Calculated properties

Crystal & Space group & System & Method & Remark & Cell volume per atom [A^3/atom] \\
\hline
Mg$_2$GdNi$_9$ & R$\bar{3}$m & - & MS-B86bl & doubtful & 13 \\
Bi6Se4S2Te3 & P-1 & - & rev-vdW-DF2 & - & 30 \\
YLu$_2$Sc$_3$Pd$_6$ & Immm & -1% uniaxial strain along [001] & PET-OMat-S (machine-learned potential) & - & 19 \\
Nb3Co2Al3 & P-62m & - & DFT-PBEsol & - & 15 \\